First-principles data

zirconium pentatelluride, 2D sheet / DFT-r2SCAN / work function φ 4.5 eV
barium lead zirconium oxide (BaPb2Zr3O9) [Amm2, orthorhombic], +1% uniaxial strain parallel to [100] / PET-OMAD-S (machine-learned potential) / mean atomic volume 15 Å3/atom
NbOBrI, 2D sheet / DFT-PBEsol / E_vac − E_VBM 5.3 eV
GeAs2STe3, 2D sheet / RPBE (remark: doubtful) / conduction band minimum below the vacuum level 4.5 eV
ordered LiTa0.5Nb0.5O3 [R-3, rhombohedral], -3.6% [0001] uniaxial strain, lateral dimensions fixed / DFT (LDA) / directional harmonic mean hole mass ⟨1/mh*⟩⁻¹ 0.773 m_e
vanadium manganese phosphide (VMnP) [P4/nmm, tetragonal], (110) biaxial strain, ε∥ = +3%, ε⊥ = 0 / DFT-PBEsol (remark: doubtful) / total magnetic moment per atom 0.4 μB per atom
In4GaNAs4 [I4mm] / DFT (LDA) (remark: without LO-TO splitting) / highest phonon wavenumber at q = 0 (without LO–TO splitting) 572 cm-1
h-BN [P63/mmc], +2.25% shear strain between [11-20] and [1-100] / GW (G0W0 from LDA) / calculated band gap Eg 5.0 eV [measured: unstrained BN (hexagonal, P63/mmc): band gap = 5.9 eV]
titanium dioxide [P42/nmc, tetragonal], keeping the HfO2 lattice / PET-MAD-S 1.6+D3(BJ) (machine-learned potential) / softest optical mode frequency at q = 0 (negative if unstable) -146.3 cm-1
ordered NaMnP0.5As0.5 [P4mm, tetragonal], alternating spin-up and spin-down (001) planes / DFT-PBEsol / ρ 4.309 g/cm3 / average nearest-neighbor distance 2.502 Å
tantalum germanide (TaGe) [F-43m, cubic] / PW91 / mean atomic volume 25 Å3/atom
TiMoGe2Si2 [C2, monoclinic], ε_biax = -1.2% in the (100) plane / r2SCAN+rVV10 / DOS within ~0.2 eV of EF 0.411 states/eV per atom
hafnium tin telluride (HfSnTe4) [P-3m1, trigonal] / PBE+D3(BJ) / mean atomic volume 30 Å3/atom
HfZr2GeO8 [Amm2, orthorhombic] / DFT-HSE06 / calculated direct band gap 3.994 eV
PbCdSeTe [R3m, rhombohedral], -1.6% uniaxial strain parallel to [0001] / PET-OMat-S (machine-learned potential) / softest optical mode frequency at q = 0 (negative if unstable) 46.26 cm-1
D022 HfAl3 [I4/mmm] / DFT-PBE / resistivity–mean free path product in the basal plane 15.15 10⁻¹⁶ Ω m² / bulk resistivity × MFP, c direction 15.86 10⁻¹⁶ Ω m²
Sc2TiSiO7 [Cm], -3.6% biaxial strain in the (001) plane / DFT-PBE / calculated direct band gap 4.058 eV
magnesium gold antimonide (Mg6AuSb) [Amm2, orthorhombic], keeping the Mg6CuSb lattice / DFT-r2SCAN / average nearest-neighbor distance 2.842 Å / avg. NN distance at the Au site (8 neighbors) 2.880 Å
ordered In0.5Ga0.5P0.75As0.25 [R3m, rhombohedral], +2% uniaxial strain parallel to [0001] / DFT-r2SCAN / strain energy 3.842 meV per atom / uniaxial stress σ (positive in tension) 2.655 GPa
CdMnTe2 [Cm], +3% uniaxial strain along [100], other dimensions held / PBE+U / total magnetic moment per atom 0.0 μB per atom
GaBNAs [P-6m2], +2% uniaxial strain along [11-20] / HSE06@PBE / calculated band gap Eg 1.0 eV
zirconium niobium oxide (Zr2NbO6) [P-3m1, trigonal], ε_biax = +1% in the (0001) plane / DFT-PBE / a 3.618 Å / lattice parameter c 8.660 Å / ρ 6.283 g/cm3 / average nearest-neighbor distance 2.176 Å / distance from niobium to the closest atom in its first coordination shell 2.133 Å / longest Nb–X distance (X = first-shell neighbor) 2.187 Å
CoAg2Cu intermetallic [Pmm2, orthorhombic] / DFT-PBEsol / a 2.661 Å / lattice parameter b 4.436 Å / lattice parameter c 4.726 Å / ρ 10.07 g/cm3 / average nearest-neighbor distance 2.629 Å / distance from cobalt to the closest atom in its first coordination shell 2.635 Å
lead titanium tin oxide (Pb3Ti2SnO9) [P4/mmm, tetragonal], under an applied pressure of 3 GPa / DFT-r2SCAN / effective mass of electrons 0.74 m_e